First-principles data

## hexagonal TaB2
DFT-r2SCAN results
remark: not checked against measurements
area fraction of open FS sheets: 71 %
fraction of the total Fermi surface area in closed electron pockets: 29 %

## a-TiO2 with an OH site density of 4.1 sites/nm², reaction Mo(MeCp)(CO)2(NO) → Mo(MeCp)(CO)(NO)* + CO (Mo(MeCp)(CO)2(NO) = dicarbonyl(methylcyclopentadienyl)(nitrosyl)molybdenum), supercell area of 1.46 nm²
r2SCAN+rVV10 results
remark: this method missed its lab check on barriers; one patch of a glass that a learned potential made
activation energy from the adsorbed state: 1.35 eV
transition-state level, with the zero of energy at the separated reactants: 0.34 eV

## Al2O3(0001) (α phase, clean surface), C atom (bonded to 3 H and C; 3.1 Å above the adsorbate-free surface's top heavy atom) of intact adsorbed Ru(EtCp)2, surface coverage 0.73 nm⁻²
HSE06 ΔSCF on r2SCAN+rVV10 geometries results
remark: its lab check passed, but had no case like this
C 1s binding energy (referenced to the vacuum level of the adsorbate-free surface, calibrated to one measured line): 290.27 eV

## AlH(CH3)F adsorbed on the Al/Ir-terminated IrAl(110) surface
RPBE//rev-vdW-DF2 results
remark: the same calculation in rev-vdW-DF2 missed its lab check on binding energies; a bond is so stretched that an adsorbate may be little more than its pieces
harmonic-oscillator adsorption free energy at 10 Pa, 200 °C: -1.15 eV
harmonic-oscillator adsorption free energy at 10 Pa, 300 °C: -0.88 eV
harmonic-oscillator adsorption free energy at 10 Pa, 400 °C: -0.61 eV

## amorphous ternary oxide containing indium and zinc in a mole ratio of 1 to 1, Zn atom (neighbours O at 1.92, 1.98, 1.98 and 2.02 Å; nearest metal Zn at 3.06 Å; 4.19 Å from the defect) at interstitial H (charge 0; as H on metal; nearest metals Zn at 1.7 Å, In at 2.1 Å, In at 2.4 Å, In at 3.0 Å and In at 3.3 Å)
LAK on r2SCAN geometries results
remark: a learned potential made the glass; the structure isn't a minimum in HSE06; this form is never the stable one in HSE06
s-orbital spin population in the atom's PAW sphere: -0.002 electrons
p-orbital spin population in the atom's PAW sphere: 0.000 electrons
d-orbital spin population in the atom's PAW sphere: 0.014 electrons

## cubic BN (F-43m, no. 216), vacancy–Al complex (V_B–Al_B), at the lowest point of the migration energy curve
DFT-HSE06 results
remark: a rival form or path lies close; not checked against measurements
charge-state -3 relaxation volume, Fermi level pinned to the valence band edge: 11.8 Å³
relaxation volume for q = -3, EF at the CBM: 10.2 Å³

## an isolated pair of neutral Se and Lu atoms, lowest electronic state found, relative to the separate atoms
scalar-relativistic Hartree-Fock results
remark: not checked against measurements
V(r = 1.4 Å): 36.46 eV
V(r = 1.5 Å): 24.17 eV
V(r = 1.6 Å): 15.59 eV
V(r = 1.8 Å): 4.891 eV
V(r = 2 Å): -0.329 eV
V(r = 2.2 Å): -2.555 eV

## InGaZnO4 in a low-density amorphous state at 4.75 g/cm³, Zn atom (bonded to 4 O; 3.52 Å from the defect) at an O vacancy (charge +2; the missing O was bonded to 1 In, 1 Ga and 1 Zn; nearest metals Zn at 1.7 Å, In at 2.3 Å, Ga at 2.3 Å, Ga at 3.3 Å and Zn at 3.5 Å)
HSE06 on r2SCAN geometries results
remark: such values missed their lab check; a learned potential made the glass
electric quadrupole interaction constant C_Q(⁶⁷Zn): -33.1 MHz

## hydrogen-passivated silicon (001) 2×1 surface with one C neighbour in the top layer, at the nearest equivalent site not bonded to the reaction site, reaction H* + H* → H2(g) (recombinative desorption) at neighbouring atoms of two dimers in one row (Si-H and Si-H), surface supercell of 2.36 nm²
transition-state theory on r2SCAN+rVV10 results
remark: this method missed its lab check on barriers
lg(k/s⁻¹) at 400 °C: -3.3
lg(k/s⁻¹) at 600 °C: 0.7
lg(k/s⁻¹) at 800 °C: 3.2
lg(k/s⁻¹) at 1000 °C: 4.9

## Pt cluster with 6 atoms on Mo(110), energetically preferred flat adsorption geometry
r2SCAN+rVV10 results
minimum Pt–Pt distance within the cluster: 2.71 Å
min. distance to a surface molybdenum atom: 2.51 Å
cluster net charge from Bader analysis: -4.24 e
Hirshfeld-partitioned net spin moment on the supported cluster: 0.0 μ_B
metal–support adhesion energy of the whole cluster, with the free cluster held in its adsorbed shape (positive if bound): 30.16 eV

## Bi substitutional at the Sn site of freestanding single-layer 1T-SnS2
r2SCAN+rVV10 results
remark: such values missed their lab check
double donor level (+2/+1) above Ev: -0.87 eV
double donor level (+2/+1) below Ec: 2.83 eV
ε(+2/+1) − E_vac: -7.99 eV
donor level (+1/0) above Ev: 0.26 eV
donor level (+1/0) below Ec: 1.69 eV
ε(+1/0) − E_vac: -6.85 eV

## a-In–Ga–Zn–O with cation ratio In:Ga:Zn = 2:1:3, O atom (bonded to 2 In and 1 Zn; to 2 In and 2 Zn without the defect; 1.34 Å from the defect) at interstitial H (charge -1; as a hydroxyl; nearest metals Zn at 2.3 Å, Zn at 2.4 Å, Zn at 2.5 Å, In at 2.5 Å and Zn at 2.7 Å)
DFT-r2SCAN results
remark: such values missed their lab check; a learned potential made the glass; it may ionize in a larger cell; metals trap two of the electrons, and in HSE06 such forms are almost never as stable as charge +1; includes a lasting rearrangement of the glass
¹⁷O NMR quadrupolar coupling parameter C_Q: 3.66 MHz
asymmetry parameter η of the electric field gradient tensor: 0.53

## H interstitial in amorphous In-Zn-O (In:Zn = 2:1), site mean
r2SCAN + transition-state theory results
remark: a learned potential made the glass; not checked against measurements
log10 k_hop(100 °C) in s⁻¹, minimum-Ea H⁺ transfer to a neighbouring O, defect charge +1: 4.8
log10 k_hop(250 °C) in s⁻¹, minimum-Ea H⁺ transfer to a neighbouring O, defect charge +1: 7.2
log10 k_hop(400 °C) in s⁻¹, minimum-Ea H⁺ transfer to a neighbouring O, defect charge +1: 8.3

## the third transition state in the aqueous cleavage of the Si-N bond of Si(NH2)F2-NHSiH3 (a cluster model of silicon nitride) by water, 3 further explicit waters, in pure water, associative path; at this point: 2 H transfers
ωB97M-V/SMD//B3LYP-D4 results
Si-N Wiberg bond order (bond to the leaving group): 0.77
partial charge on the central Si from IAO population analysis: 1.88 e
IAO partial charge of the leaving nitrogen atom: -1.19 e

## polar o-phase (Pca21) Hf0.5Zr0.5O2 (111) layer between two grounded Ir (111) contacts, 6-cation-layer film, cation-ordered, fcc Ir electrodes strained to the film's lattice, monodomain, sharp interfaces, polarization referenced to the cubic fluorite phase
TASK on r2SCAN+rVV10 geometries results
remark: not checked against measurements
out-of-plane electric field E_film (negative if opposed to the polarization P): 1.0 MV/cm

## am-HfO2 with 6.7 F per nm² of surface, reaction HfBr* + 3 F* → Hf vacancy + HfF3Br(g) at a top Hf atom (originally bonded to 5 F and 1 O), cell area 1.19 nm²
ωB97M-V//r2SCAN+rVV10 results
remark: not checked against measurements; one patch of a glass that a learned potential made; the surface is metastable, as it has a lower form
E_des(etch product): 4.56 eV